[r2SCAN] Ag2BeSnS4 (I-4, tetragonal): average volume per atom = 21.2 A^3/atom
[r2SCAN] TlPt2Se3 (P-3m1): average volume per atom = 24.2 A^3/atom